wurtzite GaN [P63mc], As on N's site next to Ca on Ga's site, in its lowest form at each charge by DFT-HSE06 (remark: not checked against measurements) => lowest eigenvalue of the elastic dipole tensor in charge state 0 (positive for lattice expansion) 20.8 eV, intermediate principal elastic dipole component, charge 0 (sign convention: positive = expansive) 39.5 eV, largest eigenvalue of the defect force-dipole tensor at charge 0 (positive when the defect expands the lattice) 39.5 eV
MgO [Fm-3m], N on O's site next to Na on Mg's site, in its lowest form at each charge by DFT-HSE06 (remark: the supercell may bias an open shell's anisotropy; not checked against measurements) => min eig(Pij), elastic dipole tensor, q = +3, EF − E_VBM = 0 (positive for expansion) 19.4 eV, middle principal elastic dipole moment at charge +3, Fermi level at VBM (sign convention: positive expands the crystal) 25.1 eV, highest principal component of the elastic dipole tensor, P_max (charge state +3, Fermi level at the valence band maximum, positive for expansion of the host) 35.3 eV